Computed values

Q: What does PBEsol+DMFT give for a neutral Mn-on-In antisite in MnCu4In (P63mc) (36-atom cell)?
A: The largest local d moment surviving at long times in the paramagnet is 3.840 μ_B and the largest unscreened (instantaneous) d-shell local moment is 3.930 μ_B.

Task: estimate the DFT-r2SCAN result for the tetragonal V2RhGa (100) surface (I4/mmm) (10.3 Å thick film).
Answer: average nearest-neighbor distance ⟨dNN⟩ 2.501 Å, film thickness measured between the outermost atomic centers 8.524 Å and min. internuclear distance 2.394 Å

Task: estimate the DFT-PBEsol result for the (100) surface of Hf6CN5 (C2/m) (6.8 Å film).
Answer: E_vac − EF 2.3 eV

Task: estimate the DFT-r2SCAN result for Ti substituting for W in WO3 (P4/nmm) (12.5% Ti).
Answer: calculated widest band gap in the vicinity of the Fermi level 1.440 eV and calculated ε(lowest unoccupied) − ε(highest occupied) 0.000 eV
In experiments on undoped WO3 (γ, monoclinic I), the band gap is 2.6 eV (298 K).

Q: What does B3PW91 give for BaCoSeSO8 (Cm)?
A: The threshold energy for strong absorption (10 per micrometer) is 6.809 eV, the optical reflectance for 589 nm light is 5.958 %, the RI at 589 nm is 1.646, the absorption index k at 589 nm is 0.000, the RI at 193 nm is 1.862 and the absorption index k at 193 nm is 0.024.

Q: What does DFT-HSE06 give for a neutral gallium vacancy (4-fold site) in tetragonal BaPtGa3 (I4mm) (relative to the pure elements, supercell of 25 atoms) (remark: doubtful: it includes the strain energy of another functional's geometry)?
A: The formation energy E_f is 1.4 eV.

Task: estimate the DFT-r2SCAN result for Cd substituting for Al (6-fold site) in Sr2CaAg2Al7 (C2/m) (1 in 21).
Answer: ΔE_sub 0.2 eV

Task: estimate the DFT-r2SCAN result for the (100) surface of SrRuFeGe2 (I-4m2) (4.1 Å film).
Answer: surface energy σ 1.3 J/m2

Q: What does vdW-DF-cx give for the (110) surface of BaAgAsTe3 (P21/m) (11.6 Å film)?
A: The IP is 4.2 eV.

Task: estimate the DFT-r2SCAN result for the orthorhombic BaPdZn2 (001) surface (Cmcm) (3.8 Å thick film).
Answer: E_vac − EF 3.5 eV

Q: What does DFT-r2SCAN give for RuCo2Ni2RhAl6 (Pmm2)?
A: The net magnetic moment μ is 0.1 μB per atom.

Q: What does MACE-MPA-0 (machine-learned potential) give for the trigonal TaWN2 (11-20) surface (P3m1) (7.5 Å thick film) (remark: doubtful: the cells may differ in a second way, such as a distortion that only some of them made, so their differences needn't come from the stated change)?
A: The surface energy σ is 1.1 J/m2.

Task: estimate the DFT-HSE06 result for the (110) surface of PdAsO4 (I41md) (4.6 Å film).
Answer: mean density of states in a window of roughly ±0.2 eV centred on EF 0.335 states/eV per atom

Task: estimate the DFT-HSE06 result for a neutral sulfur vacancy (next to 6 Zr) in hexagonal HfZrCS (P-6m2) (32-atom simulation cell).
Answer: mean density of states in a window of roughly ±0.4 eV centred on EF 0.213 states/eV per atom

Task: estimate the DFT (LDA) result for half-Heusler HfPtPb (remark: doubtful: it includes the strain energy of another functional's geometry).
Answer: formation energy -0.7 eV/atom

Task: estimate the DFT-HSE06 result for tetragonal Ti4CoCu3 (I4mm) (remark: doubtful: it includes the strain energy of another functional's geometry).
Answer: formation energy 0.0 eV/atom